Simulation summary

Formula  Space group  Functional  Remark  Formation energy [eV per atom]
Sc2TaNbO8  Cm  r2SCAN  doubtful: it includes the strain energy of another functional's geometry  -3.3